Simulation summary

compound & space group & case & functional & remark & result & lab value \\
\hline
willemite-II Si3N4 & I-43d & neutral N interstitial, 28-atom cell, N-rich & PBEsol & - & formation energy 4.71 eV & - \\
Al$_2$PAs & P3m1, No. 156 & (11$\bar{2}$0) surface plane, 7.9 Å thin film & HSE06@PBE & - & electron affinity 3.63 eV & - \\
stannic sulfide (SnS$_2$) & I$\bar{4}$2d, No. 122 & (110) surface plane, 7.6 Å thin film & PBE & doubtful: it includes the strain energy of another functional's geometry & specific surface energy 0.55 J/m2 & - \\
potassium tetrachloridoferrate(III) (KFeCl$_4$) & P2$_1$/c, No. 14 & S atom occupying a Cl lattice site (site 2 of 4), 1-in-16 replacement & r2SCAN & - & total spin magnetic moment of the cell 19 μ_B; largest local spin magnetic moment μ$_{spin}$ 3.905 μ_B & - \\
In$_2$Ga$_2$PAs$_3$ & Cm, No. 8 & (010) surface plane, 10.3 Å thin film & PW91 & - & ionization potential (IP) 4.92 eV & - \\
Ag & Fm-3m & (111) surface, 21.1 Å film & PET-OMAD-S (machine-learned potential) & - & specific surface energy 0.99 J/m2 & Ag (Fm-3m): mean surface energy = 1.14 J/m² (crystal-vapor) \\
TiSi2 & - & (010) film, about 8 Å thick & AM05 & - & average DOS within approximately ±0.2 eV of the Fermi level 0.525 states/eV per atom & - \\
Al$_2$GaP$_3$ & Cmc2$_1$, No. 36 & - & r2SCAN & - & volume 20.5 Å^3/atom & - \\
alpha-quartz silicon(IV) oxide & - & (0001) surface plane, 5.5 Å thin film & BLYP & - & ionization potential (IP) 8.18 eV & SiO2 (amorphous): ionisation energy = 9.4 eV \\
iron(II) metasilicate (FeSiO$_3$) & C2/c, No. 15 & (001) surface plane, 7.5 Å thin film & PBE0 & - & electron affinity 4.01 eV & - \\
cubic perovskite potassium zinc trifluoride & - & - & r²SCAN+D3(BJ) & doubtful & hole effective mass (harmonic mean over directions) 1.117 m_e & - \\
Ag2F & P-3m1 & - & LDA & - & formation energy from the elements -0.77 eV per atom & formation enthalpy = -211 kJ/mol (298.15 K) \\
Heusler VCo$_2$Sn & - & Sb atom occupying a Sn lattice site, 1-in-8 replacement & PBEsol & - & average DOS within approximately ±0.4 eV of the Fermi level 1.087 states/eV per atom; near-E$_F$ spin polarization 25.23 %; total spin magnetic moment of the cell 24.52 μ_B; largest local spin magnetic moment μ$_{spin}$ 1.046 μ_B & - \\
B$_2$AsN & Cm, No. 8 & - & r2SCAN & - & mean high-frequency relative permittivity 7.788; polarization-averaged long-wavelength refractive index 2.791 & - \\
VPt3 & Pm-3m & neutral B interstitial, 32-atom cell, Pt-rich & SevenNet-0 (machine-learned potential) & - & formation energy 0.49 eV & - \\
InGa$_2$AlSb$_4$ & R3m, No. 160 & - & r2SCAN & - & lattice parameter along the a axis 4.420 angstrom; unit cell dimension c 43.34 angstrom; ρ 5.220 g/cm3; average nearest-neighbor distance 2.679 angstrom; minimum distance between any two atoms 2.650 angstrom & - \\
zinc-blende boron nitride & - & - & PW91 & doubtful: it includes the strain energy of another functional's geometry & formation energy from the elements -1.21 eV per atom & formation enthalpy = -266.8 kJ/mol (cubic (c-BN), 298 K, fluorine combustion calorimetry) \\
PdNiGe$_2$ & P2$_1$/m, No. 11 & (010) surface plane, 5.3 Å thin film & PBE & - & average nearest-neighbor distance 2.371 angstrom; distance between the top and bottom atomic planes of the slab 3.481 angstrom; minimum distance between any two atoms 2.307 angstrom & - \\
InGaO$_3$ & R3c, No. 161 & - & HSE06@PBE & - & theoretical VBM–CBM gap 3.31 eV & InGaO3 (β-Ga2O3 type, C2/m): band gap = 3.3 eV (approximate) \\
W$_2$Se$_3$S & Cm, No. 8 & - & vdW-DF & doubtful: it includes the strain energy of another functional's geometry & formation energy from the elements -0.46 eV per atom & - \\
gallium sesquitelluride (Ga$_2$Te$_3$) & Cc, No. 9 & (010) surface plane, 12.9 Å thin film & PBE & - & average nearest-neighbor distance 2.615 angstrom; distance between the top and bottom atomic planes of the slab 11.22 angstrom; minimum distance between any two atoms 2.556 angstrom & - \\
BaSrF$_2$Cl$_2$ & Imma, No. 74 & (110) surface plane, 6.5 Å thin film & HSE06@PBE & - & theoretical VBM–CBM gap 6.28 eV & - \\
Ga2AlPSb2 & P3m1 & (11-20) surface, 4.2 Å film & RPBE & - & electron affinity 3.62 eV & - \\
Cu$_3$NbSe$_3$S & R3m, No. 160 & neutral Nb vacancy, 32-atom host supercell & PW91 & - & total spin magnetic moment of the cell 0.997 μ_B; largest local spin magnetic moment μ$_{spin}$ 0.108 μ_B & - \\